Calculated properties

formula & case & theory & remark & result \\
\hline
bulk SiGe (F-43m) in which 1.56% of the silicon sites are occupied by beryllium (impurity density 3.7×10²⁰ cm⁻³) & chemically ordered alloy, periodic neutral impurities, r2SCAN lattice of the undoped host, spin-orbit coupling neglected & LAK on r²SCAN geometries & not checked against measurements & Fermi level depth below the valence band maximum (undoped host, rigid-band approximation, same hole concentration) 0.289 eV; rigid-band density of states at the Fermi level of the undoped host at the same hole concentration 4.1e+21 per eV per cm³ \\
thermal ALD of Ni2Si on Ni-terminated δ-Ni2Si(100) (b < a < c setting) using Ni(CO)4 followed by Si2H6 & doses: 10 Pa for 2 s then 100 Pa for 10 s, with 5 s purges & a mean-field microkinetic model on optB88-vdW//rev-vdW-DF2 (worse than guessing on published processes) & this model missed its lab check; growth from the precursor alone may be false; the model has no sink for the precursor's carbon, so any that stays limits growth; saturation is unsure, as dense layers rebuild the surface; unlimited, CVD-like growth from an endless supply of gas, off the film's composition, with solid SiO2 favoured & net GPC (Ni, 100 °C) 5700 atoms/nm²; net GPC (Si, 100 °C) 4800 atoms/nm² \\